Computed values

HSE06 run on 1T-palladium ditelluride, silver substituting for palladium, site fraction 1/9 finished: energy of substitution = 1.44 eV
HSE06 run on SC16 gallium monoarsenide, iridium substituting for gallium, site fraction 1/16 (remark: doubtful: it includes the strain energy of another functional's geometry) finished: energy of substitution = 1.81 eV
PBEsol run on La-Ga compound LaGa₃ (space group C2/m, monoclinic), zinc substituting for gallium (site 3 of 3), site fraction 1/24 finished: energy of substitution = 0.07 eV
r²SCAN run on Ca-Pt-Pd-Ga compound CaPtPdGa₂ (space group I4̄m2, tetragonal), tin substituting for gallium, site fraction 1/10 finished: energy of substitution = 0.50 eV